## 6-layer MoS2 in the AbA CaC AbA BcB CaC AbA stacking sequence, stacking order: bottom → top, anions: uppercase
HSE06 on r²SCAN+rVV10 geometries results
remark: not checked against measurements
layer 6 character of the valence-band maximum (bottom layer = 1): 14 %
E_CBM(K) − E_vac (top side): -4.423 eV
layer 1 contribution to the CBM (layers counted from the bottom): 0.00 %
layer 2 contribution to the CBM (layers counted from the bottom): 100 %
layer 3 contribution to the CBM (layers counted from the bottom): 0.00 %
layer 4 contribution to the CBM (layers counted from the bottom): 0.00 %